First-principles data

crystal; symmetry; case; functional; calculated E_gap [eV]; expt.
AlAs₄Ga₅P₂; No. 25; under +3.6% shear between [010] and [001]; SCAN; 1.23; -
Li₂MgSe₄Sn; No. 82; -; rSCAN; 2.30; Li2MgSe4Sn (orthorhombic): band gap 2.62 eV
FeSe₅TeV₂; No. 8; -; rVV10; 0.00; -
Au₂BaMg₂; No. 139; -; SCAN; 0.00; -